Computed values

[LDA] MgCd2HgSe4 (I-42m): formation enthalpy = -0.63 eV atom⁻¹
[HSE06+D3(BJ)] NbWS₃Se (P2₁/m, no. 11), two-dimensional structure, 1 layer (remark: doubtful: it includes the strain energy of another functional's geometry): formation enthalpy = -0.88 eV atom⁻¹
[r2SCAN+rVV10] Fe₃PtNi₃ intermetallic (I4mm, no. 107) (remark: doubtful: it includes the strain energy of another functional's geometry): formation enthalpy = -0.07 eV atom⁻¹
[r2SCAN] HgZnSn₂Sb₄ (mercury zinc tin antimonide) (I-4, no. 82): formation enthalpy = -0.05 eV atom⁻¹